Computed values

Crystal & Space group & Case & Method & Remark & Substitution energy E$_{sub}$ [eV] \\
\hline
monoclinic Au$_7$AgIn$_2$Sn$_2$ & #12 & antimony substituting for tin, substitution level 1/4 & HSE06 & doubtful & 0.00 \\